Formula, Symmetry, Case, Theory, Result
Sc2NaCuO4, "R-3m, rhombohedral", "(1,1) superlattice", SevenNet-l3i5 (machine-learned potential), C11 182.3 GPa; C12 60.22 GPa; C13 50.94 GPa; C33 269.4 GPa; C44 -159.6 GPa
Ga7AlTe8, "P3m1, trigonal", lattice parameters set to Ga7AlSe8 values, HSE06+D3(BJ), theoretical band gap 0.25 eV
TaNbGe2Si2, "C2/m, monoclinic", -, r2SCAN, ρ_calc 8.556 g cm⁻³; average nearest-neighbor distance ⟨dNN⟩ 2.712 angstrom; cell parameter a 8.959 angstrom; unit cell dimension b 3.329 angstrom; cell length c 6.659 angstrom; conventional-cell β 111.7 deg
PdNi2Sn4, "R-3m, rhombohedral", under 16 GPa pressure, MACE-MPA-0 (machine-learned potential), cell volume per atom 17.5 Å³ per atom